Simulation summary

Task: estimate the r2SCAN+rVV10 result for C2H8MnN10 (space group P2_1, No. 4).
Answer: distance to the next valence band of its spin 0.00 eV

Task: estimate the DFT (r2SCAN) result for Ir3CrNa4S8 (space group R-3m, No. 166).
Answer: distance to the next valence band of its spin 0.00 eV

Task: estimate the DFT (r2SCAN) result for CuLaRbO3 (space group C2/m, No. 12).
Answer: distance to the next valence band of its spin 0.00 eV

Q: What does r2SCAN+U give for RbK2CrO4 (space group Fmm2)?
A: The distance to the next valence band of its spin is 2.22 eV.

Task: estimate the DFT (r2SCAN) result for SnCr4S8 (space group F-43m, No. 216).
Answer: distance to the next valence band of its spin 0.07 eV

Q: What does r2SCAN+U give for Ca4VF10 (space group C2/m)?
A: The distance to the next valence band of its spin is 0.65 eV.

Q: What does DFT (r2SCAN) give for K2MgNp3O12 (space group C2/m)?
A: The distance to the next valence band of its spin is 0.56 eV and the distance to the valence top of the other spin is 0.45 eV.

Q: What does r2SCAN+U give for FeVO4 (space group C2/m)?
A: The distance to the next valence band of its spin is 0.07 eV.

Task: estimate the r2SCAN+rVV10 result for TcK2Br5Cl (space group I4mm, No. 107).
Answer: distance to the next valence band of its spin 0.00 eV

Task: estimate the r2SCAN+U+rVV10 result for TlCdMnCl5 (space group C2/c).
Answer: distance to the next valence band of its spin 0.00 eV

Task: estimate the r2SCAN+U+rVV10 result for CoRb2CsCl5 (space group I4/mcm, No. 140).
Answer: distance to the next valence band of its spin 0.00 eV

Q: What does r2SCAN+rVV10 give for Ba2Cr4GeSe10 (space group P-1)?
A: The distance to the next valence band of its spin is 0.02 eV.

Task: estimate the DFT (r2SCAN) result for Na3Tl3OsO8 (space group C2/m).
Answer: distance to the next valence band of its spin 0.07 eV

Q: What does r2SCAN+U give for Mg2Mn3O8 (space group C2/m)?
A: The distance to the next valence band of its spin is 0.08 eV.

Q: What does DFT (r2SCAN) give for Ca4CmO(BO3)3 (space group Cm)?
A: The distance to the next valence band of its spin is 0.10 eV.

Q: What does r2SCAN+rVV10 give for AuHgRb2I6 (space group C2/m, No. 12)?
A: The distance to the next valence band of its spin is 0.94 eV.